Task: estimate the r2SCAN0 result for the point defect Hf_Ta (site 2 of 2) in calciotantite (CaTa4O11) (substitution level 1/8).
Answer: computed gap between filled and empty levels 3.046 eV, net spin moment of the cell 1 μB and largest spin moment on one atom 0.427 μB

Task: estimate the LDA result for the point defect P_Si (site 3 of 5) in GeSi5 [Cc] (substitution level 1/60).
Answer: computed gap between filled and empty levels 0.000 eV

Q: What does AM05 give for the neutral point defect Si_Sn (site 1 of 7) in ordered Sn0.4375Si0.0625Ge0.5 [P1] (32-atom supercell)?
A: The computed gap between filled and empty levels is 0.000 eV.

Q: What does PBEsol give for N substituting for Se in rock-salt PbSe [Fm-3m] (1 in 16)?
A: The computed gap between filled and empty levels is 0.000 eV.